Computed values

NaAlTe2 (sodium aluminum telluride) (P-3m1, no. 164) | PET-OMat-S (machine-learned potential) (remark: without LO-TO splitting) | highest zone-center phonon frequency 313 cm⁻¹
TiSe2 (titanium selenide) (R3m, no. 160) | GFN1-xTB (tight binding) (remark: doubtful: it relaxed to a cell whose proportions differ from the given one's by over 8%; without LO-TO splitting) | highest zone-center phonon frequency 265 cm⁻¹